Relaxed structures from a DFT study of interstitial Ga at the perfect screw dislocation in Si (Fd-3m)

They can include metastable forms and reference structures, such as a clean host or a free molecule. Learned potentials proposed many of the starting structures, and made any amorphous part.

The defect in the dipole's cell (GaSi576, charge -1), relaxed in r2SCAN:
577
Lattice="20.3435 -18.8596 1.9249 19.8426 18.8596 -1.9245 0 0 15.3992" pbc="T T T"
Si 28.89 9.813 -0.962
Si 13.284 8.965 -0.693
Si 26.655 9.071 -0.74
Si 13.279 6.609 -0.629
Si 15.504 9.771 -0.552
Si 24.41 13.015 -0.58
Si 17.763 5.875 -0.464
Si 24.44 5.923 -0.542
Si 19.981 6.683 -0.456
Si 19.973 9.039 -0.496
Si 22.194 9.846 -0.54
Si 15.503 12.128 -0.518
Si 22.189 12.204 -0.486
Si 17.721 12.934 -0.443
Si 17.79 3.521 -0.325
Si 17.701 15.289 -0.309
Si 19.911 16.106 -0.289
Si 13.568 -0.455 0.045
Si 32.523 0.339 0.039
Si 15.733 0.36 -0.034
Si 39.054 0.386 0.007
Si 19.846 18.458 -0.044
Si 26.744 -0.378 0.071
Si 5.596 0.443 0.081
Si 24.652 -3.505 0.396
Si 13.503 -2.813 0.357
Si 5.484 2.787 0.358
Si 34.511 3.474 0.397
Si 32.286 2.67 0.526
Si 11.318 -3.704 0.642
Si 26.872 -2.7 0.552
Si 7.716 3.508 0.607
Si 11.305 -6.022 0.716
Si 7.71 5.882 0.703
Si 29.154 -6.669 0.848
Si 28.812 0.469 0.753
Si 30.001 6.656 0.837
Si 30.012 9.017 0.915
Si 9.053 -6.688 1.04
Si 9.927 9.011 0.972
Si 27.759 5.948 1.136
Si 9.925 6.649 1.05
Si 31.389 -5.954 1.209
Si 27.75 3.604 1.162
Si 12.169 9.735 1.203
Si 25.541 9.86 1.226
Si 31.372 -3.598 1.294
Si 12.204 2.676 1.348
Si 14.411 5.838 1.341
Si 25.542 12.221 1.295
Si 6.763 -2.663 1.376
Si 16.632 6.643 1.437
Si 23.322 6.707 1.393
Si 16.627 8.999 1.389
Si 23.317 9.065 1.366
Si 18.848 9.805 1.429
Si 14.389 12.902 1.404
Si 4.543 -3.483 1.497
Si 33.59 -2.805 1.549
Si 25.558 2.781 1.526
Si 14.426 3.482 1.488
Si 21.102 5.905 1.475
Si 18.84 12.16 1.474
Si 21.057 12.969 1.463
Si 10.285 -0.55 1.602
Si 18.912 2.735 1.632
Si 21.122 3.548 1.605
Si 21.03 15.323 1.606
Si 33.6 -0.459 1.922
Si 16.779 -0.434 1.947
Si 23.336 -0.384 1.923
Si 2.194 0.418 1.906
Si 12.404 0.352 1.881
Si 18.984 0.384 1.892
Si 25.503 0.425 1.86
Si 6.676 -0.339 2.026
Si 35.785 0.358 1.964
Si 19.153 -16.122 2.18
Si 21.365 -15.305 2.201
Si 21.279 -3.541 2.208
Si 16.831 -2.787 2.181
Si 21.345 -12.95 2.331
Si 19.088 -6.701 2.336
Si 21.306 -5.895 2.347
Si 14.619 -3.593 2.286
Si 23.489 -2.727 2.254
Si 35.659 2.706 2.268
Si 4.359 3.575 2.284
Si 16.877 -12.22 2.373
Si 23.564 -12.147 2.407
Si 16.873 -9.862 2.422
Si 23.566 -9.788 2.439
Si 19.095 -9.057 2.379
Si 14.628 -5.948 2.417
Si 14.654 -13.024 2.465
Si 25.795 -6.625 2.515
Si 10.154 -2.774 2.509
Si 12.406 -9.099 2.618
Si 25.787 -8.981 2.578
Si 12.413 -6.749 2.627
Si 28.044 -3.485 2.584
Si 31.137 3.492 2.561
Si 28.033 -5.855 2.709
Si 8.812 2.866 2.655
Si 31.138 5.853 2.695
Si 8.71 0.56 2.931
Si 28.889 9.827 2.891
Si 7.934 -5.866 3.031
Si 11.06 5.844 3.043
Si 32.525 -6.782 3.128
Si 28.713 0.6 3.114
Si 28.876 2.914 3.088
Si 26.656 6.718 3.111
Si 26.656 9.074 3.121
Si 7.946 -3.497 3.152
Si 30.255 -2.759 3.198
Si 11.061 3.479 3.182
Si 13.29 6.614 3.231
Si 13.289 8.969 3.168
Si 24.435 5.929 3.314
Si 15.509 9.771 3.301
Si 22.191 9.839 3.307
Si 15.507 12.127 3.336
Si 24.407 13.004 3.26
Si 24.436 3.573 3.44
Si 17.756 5.867 3.385
Si 19.976 6.676 3.391
Si 19.97 9.033 3.353
Si 22.187 12.197 3.361
Si 17.724 12.934 3.411
Si 34.717 -3.601 3.458
Si 3.395 -2.716 3.481
Si 15.563 2.696 3.472
Si 17.779 3.51 3.522
Si 17.7 15.289 3.546
Si 36.931 -2.79 3.562
Si 22.228 2.77 3.555
Si 19.91 16.107 3.567
Si 3.241 -0.376 3.82
Si 20.08 -0.405 3.85
Si 36.925 -0.437 3.828
Si 26.679 -0.342 3.804
Si 15.606 0.354 3.825
Si 22.259 0.419 3.818
Si 19.856 18.457 3.846
Si 13.381 -0.461 3.928
Si 5.407 0.437 3.897
Si 32.509 0.367 3.89
Si 39.115 0.385 3.858
Si 22.492 -16.092 4.1
Si 18.031 -15.342 4.141
Si 17.947 -3.573 4.123
Si 20.156 -2.756 4.1
Si 24.632 -3.492 4.244
Si 13.49 -2.805 4.206
Si 30.401 -0.563 4.192
Si 5.471 2.795 4.209
Si 18.007 -12.986 4.276
Si 24.686 -12.931 4.334
Si 20.226 -12.179 4.267
Si 20.22 -9.822 4.307
Si 22.442 -9.018 4.349
Si 15.752 -6.729 4.33
Si 22.436 -6.66 4.298
Si 17.97 -5.927 4.254
Si 34.52 3.49 4.251
Si 13.53 -12.243 4.434
Si 15.753 -9.086 4.362
Si 24.658 -5.853 4.396
Si 26.85 -2.674 4.369
Si 32.296 2.692 4.388
Si 26.91 -12.151 4.506
Si 13.534 -9.89 4.499
Si 26.912 -9.796 4.518
Si 11.258 -3.528 4.455
Si 7.657 3.684 4.494
Si 11.264 -5.903 4.551
Si 7.669 6.002 4.568
Si 29.151 -6.689 4.693
Si 30.008 6.664 4.685
Si 29.142 -9.047 4.766
Si 9.931 9.019 4.821
Si 30.015 9.024 4.761
Si 9.048 -6.669 4.897
Si 9.922 6.662 4.894
Si 31.403 -6.023 5.017
Si 27.771 5.951 5.016
Si 31.405 -3.699 5.076
Si 27.764 3.605 5.08
Si 12.167 9.755 5.059
Si 25.529 9.875 5.072
Si 25.529 12.228 5.147
Si 6.772 -2.694 5.197
Si 12.214 2.646 5.228
Si 14.412 5.824 5.198
Si 23.313 6.712 5.244
Si 16.629 8.994 5.24
Si 23.311 9.069 5.217
Si 4.55 -3.5 5.337
Si 14.436 3.463 5.348
Si 21.095 5.908 5.326
Si 16.633 6.636 5.29
Si 18.85 9.803 5.28
Si 18.846 12.16 5.325
Si 14.386 12.907 5.253
Si 21.065 12.971 5.313
Si 33.593 -2.813 5.383
Si 25.556 2.8 5.37
Si 8.691 0.531 5.452
Si 18.901 2.736 5.483
Si 21.11 3.554 5.46
Si 21.041 15.328 5.454
Si 33.658 -0.453 5.723
Si 6.571 -0.371 5.732
Si 18.96 0.385 5.729
Si 25.567 0.448 5.683
Si 16.774 -0.436 5.757
Si 23.378 -0.371 5.765
Si 2.211 0.417 5.813
Si 35.829 0.358 5.785
Si 12.304 0.321 5.877
Si 19.166 -16.124 6.028
Si 21.376 -15.312 6.049
Si 16.824 -2.786 6.025
Si 14.614 -3.595 6.133
Si 21.278 -3.534 6.06
Si 23.488 -2.715 6.108
Si 35.672 2.701 6.11
Si 4.357 3.575 6.14
Si 21.353 -12.957 6.18
Si 16.88 -12.212 6.225
Si 19.096 -9.052 6.232
Si 19.089 -6.696 6.19
Si 21.307 -5.889 6.199
Si 14.658 -13.013 6.322
Si 23.571 -12.155 6.257
Si 16.875 -9.855 6.274
Si 23.564 -9.799 6.288
Si 14.63 -5.949 6.259
Si 12.404 -9.086 6.442
Si 25.791 -9.018 6.421
Si 12.407 -6.73 6.43
Si 25.784 -6.657 6.357
Si 28.003 -3.514 6.401
Si 8.821 2.754 6.361
Si 31.117 3.486 6.419
Si 28.011 -5.878 6.545
Si 10.165 -2.883 6.503
Si 31.13 5.855 6.547
Si 30.372 -0.592 6.663
Si 28.887 9.823 6.741
Si 10.268 -0.578 6.78
Si 7.917 -5.861 6.89
Si 30.251 -2.902 6.925
Si 11.042 5.844 6.887
Si 32.516 -6.758 6.989
Si 7.916 -3.497 7.031
Si 28.875 2.82 6.977
Si 11.03 3.476 7.005
Si 26.636 6.758 6.952
Si 13.284 8.964 7.013
Si 26.646 9.099 6.963
Si 13.28 6.608 7.076
Si 15.505 9.77 7.149
Si 24.411 13.016 7.119
Si 17.765 5.874 7.24
Si 24.429 5.941 7.164
Si 19.983 6.683 7.248
Si 19.974 9.039 7.207
Si 22.195 9.846 7.161
Si 15.503 12.128 7.184
Si 22.19 12.204 7.215
Si 34.71 -3.597 7.304
Si 3.414 -2.715 7.324
Si 15.583 2.701 7.335
Si 24.442 3.587 7.292
Si 17.721 12.932 7.258
Si 36.922 -2.789 7.413
Si 22.231 2.774 7.401
Si 17.792 3.52 7.382
Si 17.699 15.288 7.392
Si 19.909 16.105 7.411
Si 32.39 0.313 7.601
Si 3.377 -0.374 7.687
Si 20.058 -0.402 7.694
Si 26.597 -0.378 7.661
Si 36.883 -0.439 7.689
Si 15.738 0.361 7.675
Si 22.251 0.42 7.65
Si 39.069 0.386 7.713
Si 19.844 18.457 7.666
Si 13.572 -0.453 7.75
Si 5.6 0.443 7.784
Si 28.696 0.594 7.764
Si 22.489 -16.089 7.963
Si 18.039 -15.34 7.986
Si 17.942 -3.565 7.973
Si 20.152 -2.753 7.951
Si 18.01 -12.985 8.123
Si 20.228 -12.18 8.113
Si 22.434 -6.665 8.147
Si 17.965 -5.921 8.106
Si 24.629 -3.506 8.087
Si 13.505 -2.812 8.059
Si 5.485 2.787 8.059
Si 34.514 3.467 8.086
Si 24.688 -12.93 8.195
Si 20.221 -9.825 8.155
Si 15.75 -9.082 8.214
Si 22.441 -9.021 8.197
Si 15.745 -6.725 8.182
Si 24.656 -5.865 8.239
Si 26.846 -2.697 8.217
Si 32.291 2.647 8.204
Si 13.521 -12.228 8.284
Si 13.521 -9.864 8.346
Si 11.32 -3.7 8.343
Si 7.717 3.509 8.308
Si 26.904 -12.132 8.404
Si 26.907 -9.783 8.396
Si 11.307 -6.018 8.416
Si 7.71 5.884 8.404
Si 29.146 -6.684 8.536
Si 30.013 6.674 8.54
Si 29.144 -9.044 8.616
Si 30.02 9.032 8.615
Si 9.054 -6.68 8.741
Si 9.926 9.016 8.672
Si 27.756 6.018 8.848
Si 9.926 6.652 8.75
Si 31.378 -5.956 8.863
Si 31.372 -3.606 8.925
Si 27.756 3.699 8.905
Si 12.162 9.76 8.897
Si 25.537 9.875 8.931
Si 14.411 5.841 9.045
Si 25.54 12.232 8.997
Si 6.764 -2.663 9.077
Si 12.204 2.677 9.05
Si 16.633 6.644 9.139
Si 23.32 6.714 9.103
Si 16.626 9.001 9.09
Si 23.316 9.072 9.071
Si 18.847 9.806 9.131
Si 14.38 12.911 9.098
Si 4.544 -3.482 9.197
Si 33.581 -2.815 9.229
Si 25.571 2.805 9.212
Si 14.425 3.484 9.192
Si 21.103 5.907 9.182
Si 18.839 12.161 9.176
Si 21.056 12.969 9.163
Si 10.286 -0.549 9.302
Si 18.92 2.736 9.341
Si 21.131 3.551 9.319
Si 21.027 15.323 9.306
Si 33.499 -0.467 9.527
Si 25.496 0.446 9.532
Si 23.333 -0.374 9.616
Si 35.716 0.35 9.616
Si 2.193 0.418 9.611
Si 12.405 0.354 9.583
Si 18.988 0.387 9.62
Si 16.783 -0.432 9.663
Si 6.679 -0.339 9.729
Si 19.157 -16.122 9.882
Si 21.367 -15.305 9.903
Si 21.283 -3.537 9.909
Si 16.834 -2.785 9.887
Si 21.345 -12.951 10.033
Si 19.09 -6.7 10.037
Si 21.309 -5.891 10.049
Si 14.621 -3.589 9.989
Si 23.493 -2.717 9.955
Si 35.649 2.696 9.961
Si 4.359 3.576 9.985
Si 16.877 -12.222 10.071
Si 23.563 -12.149 10.108
Si 16.873 -9.863 10.122
Si 23.563 -9.792 10.139
Si 19.096 -9.057 10.08
Si 14.632 -5.944 10.119
Si 14.652 -13.027 10.161
Si 25.785 -6.635 10.21
Si 10.155 -2.771 10.21
Si 28.765 0.597 10.171
Si 31.151 3.484 10.24
Si 12.413 -9.089 10.319
Si 25.782 -8.988 10.276
Si 12.417 -6.741 10.328
Si 28.014 -3.514 10.252
Si 28.019 -5.876 10.395
Si 8.812 2.868 10.355
Si 31.148 5.848 10.393
Si 8.712 0.562 10.632
Si 28.893 9.83 10.596
Si 7.935 -5.862 10.734
Si 28.913 2.857 10.736
Si 11.058 5.849 10.744
Si 32.507 -6.748 10.819
Si 30.244 -2.861 10.823
Si 26.655 6.746 10.827
Si 26.655 9.094 10.826
Si 7.947 -3.495 10.854
Si 11.06 3.483 10.882
Si 13.285 6.629 10.929
Si 13.281 8.989 10.865
Si 24.444 5.935 11.019
Si 15.505 9.779 10.999
Si 22.191 9.842 11.011
Si 15.498 12.136 11.034
Si 24.406 13.006 10.964
Si 17.756 5.869 11.087
Si 19.975 6.679 11.095
Si 19.97 9.035 11.054
Si 22.186 12.199 11.062
Si 17.717 12.94 11.108
Si 34.705 -3.593 11.153
Si 3.394 -2.716 11.181
Si 15.565 2.697 11.174
Si 17.781 3.513 11.225
Si 24.478 3.579 11.152
Si 17.69 15.296 11.243
Si 36.918 -2.786 11.256
Si 30.332 -0.593 11.301
Si 22.263 2.771 11.261
Si 19.902 16.109 11.265
Si 26.833 -0.315 11.361
Si 3.242 -0.376 11.523
Si 36.86 -0.434 11.507
Si 32.464 0.337 11.543
Si 15.605 0.355 11.532
Si 22.325 0.422 11.548
Si 39.07 0.383 11.548
Si 19.834 18.459 11.534
Si 13.38 -0.46 11.631
Si 20.126 -0.397 11.568
Si 5.407 0.438 11.598
Si 22.491 -16.092 11.803
Si 18.024 -15.347 11.837
Si 17.959 -3.568 11.826
Si 20.171 -2.75 11.806
Si 24.661 -3.472 11.937
Si 13.491 -2.804 11.907
Si 5.472 2.797 11.91
Si 34.509 3.474 11.947
Si 18.002 -12.99 11.976
Si 24.687 -12.929 12.035
Si 20.223 -12.179 11.967
Si 20.221 -9.82 12.007
Si 22.445 -9.013 12.05
Si 15.758 -6.726 12.031
Si 22.447 -6.651 11.998
Si 17.976 -5.923 11.956
Si 26.886 -2.64 12.046
Si 13.535 -12.243 12.132
Si 15.756 -9.084 12.063
Si 24.672 -5.839 12.094
Si 32.282 2.664 12.076
Si 26.91 -12.147 12.206
Si 13.538 -9.889 12.198
Si 26.912 -9.791 12.219
Si 11.259 -3.526 12.157
Si 7.657 3.686 12.194
Si 11.267 -5.9 12.252
Si 7.67 6.005 12.269
Si 29.148 -6.676 12.392
Si 30.021 6.653 12.389
Si 29.142 -9.037 12.465
Si 9.93 9.029 12.522
Si 30.023 9.014 12.46
Si 9.052 -6.667 12.599
Si 9.922 6.67 12.594
Si 31.392 -5.983 12.719
Si 27.789 5.921 12.695
Si 31.398 -3.647 12.779
Si 27.846 3.566 12.797
Si 12.161 9.777 12.76
Si 25.531 9.874 12.781
Si 6.771 -2.694 12.898
Si 12.212 2.647 12.926
Si 14.409 5.829 12.892
Si 23.317 6.71 12.948
Si 16.626 8.999 12.938
Si 23.313 9.067 12.919
Si 25.53 12.227 12.851
Si 4.549 -3.498 13.038
Si 14.432 3.467 13.044
Si 21.099 5.907 13.026
Si 16.63 6.64 12.988
Si 18.848 9.806 12.979
Si 18.842 12.164 13.022
Si 14.381 12.915 12.955
Si 21.062 12.974 13.012
Si 33.591 -2.809 13.086
Si 25.625 2.806 13.075
Si 8.69 0.532 13.152
Si 18.912 2.737 13.181
Si 21.124 3.552 13.157
Si 21.037 15.33 13.151
Ga 29.704 0.561 13.309
Si 33.577 -0.463 13.433
Si 6.571 -0.37 13.432
Si 18.976 0.385 13.431
Si 25.804 0.461 13.372
Si 16.785 -0.436 13.456
Si 23.542 -0.354 13.47
Si 2.196 0.417 13.506
Si 35.767 0.35 13.479
Si 12.298 0.322 13.575
Si 19.156 -16.125 13.727
Si 21.369 -15.314 13.748
Si 16.828 -2.786 13.724
Si 14.617 -3.595 13.833
Si 21.308 -3.52 13.76
Si 23.53 -2.702 13.811
Si 35.656 2.695 13.811
Si 4.355 3.575 13.839
Si 21.351 -12.957 13.88
Si 16.874 -12.217 13.925
Si 19.098 -9.05 13.932
Si 19.099 -6.691 13.89
Si 21.321 -5.88 13.9
Si 14.652 -13.024 14.023
Si 23.571 -12.152 13.957
Si 16.876 -9.858 13.974
Si 23.568 -9.795 13.988
Si 14.632 -5.949 13.959
Si 12.407 -9.088 14.141
Si 25.795 -9.01 14.121
Si 12.41 -6.732 14.129
Si 25.795 -6.645 14.059
Si 28.012 -3.485 14.11
Si 8.821 2.755 14.061
Si 31.109 3.443 14.105
Si 28.021 -5.856 14.249
Si 10.163 -2.883 14.203
Si 31.127 5.824 14.258
Si 10.265 -0.578 14.48
Si 7.917 -5.862 14.591
Si 28.934 2.569 14.647
Si 11.042 5.845 14.584
Si 26.654 6.723 14.641
Si 32.504 -6.729 14.696
Si 7.915 -3.497 14.731
Si 30.264 -2.922 14.679
Si 11.029 3.477 14.703
Si 34.706 -3.591 15.013
Si 3.411 -2.715 15.023
Si 15.581 2.701 15.028
Si 24.46 3.567 14.987
Si 36.917 -2.784 15.115
Si 22.245 2.768 15.096
Si 30.489 -0.691 15.174
Si 22.314 0.415 15.328
Si 3.371 -0.373 15.38
Si 20.099 -0.401 15.379
Si 36.862 -0.434 15.382
Si 20.162 -2.752 15.646
Si 22.486 -16.089 15.661
Si 18.027 -15.346 15.686
Si 17.949 -3.564 15.669
Si 18.006 -12.99 15.823
Si 20.225 -12.182 15.812
Si 22.441 -6.663 15.848
Si 17.967 -5.921 15.803
Si 24.689 -12.928 15.894
Si 20.221 -9.826 15.854
Si 15.747 -9.086 15.913
Si 22.443 -9.02 15.897
Si 15.746 -6.727 15.881
Si 24.663 -5.863 15.943
Si 13.514 -12.241 15.986
Si 13.519 -9.875 16.045
Si 26.904 -12.128 16.104
Si 26.91 -9.777 16.096
Si 29.145 -9.033 16.319
